crystal & symmetry & theory & result \\
\hline
Rb$_3$Y(AsO$_4$)$_2$ & No. 164 & r²SCAN & energy above hull 7 meV/atom; cohesive energy 4.70 eV/atom; density 4.28 g/cm³ \\
MgCoGe & P4/nmm & r²SCAN & field gradient Vzz (Mg) -1.01 ×10²¹ V/m²; field gradient's asymmetry (Mg) 0.00; quadrupole coupling size (Mg) 4.85 MHz; highest NQR line (Mg) 1.46 MHz; field gradient Vzz (Co) -2.32 ×10²¹ V/m²; field gradient's asymmetry (Co) 0.00 \\
Eu$_3$ThAl$_8$ & No. 160 & r²SCAN & states at Fermi level with spin-orbit coupling 0.61 per eV per atom \\
Sr$_2$Pd$_4$As$_3$P & No. 115 & r²SCAN & width of hyperbolic range 0.00 eV; mean interband ε2 from 800 to 2500 nm 36 \\